First-principles data

ScYLi2S4 in P2/m, #10 / SevenNet-0 (machine-learned potential) / VRH shear modulus G 21.08 GPa / VRH-averaged elastic modulus E 55.50 GPa / ν (Hill average) 0.316 / longitudinal wave velocity of the polycrystalline aggregate 5.137 km/s / transverse elastic wave velocity in the polycrystal 2.663 km/s / Debye temperature from elastic wave velocities 331.0 K
NiAs-type NbS / hybrid DFT (HSE06) / average DOS within approximately ±0.2 eV of the Fermi level 0.512 states/eV per atom / ⟨vF⟩ 7.262 10⁵ m/s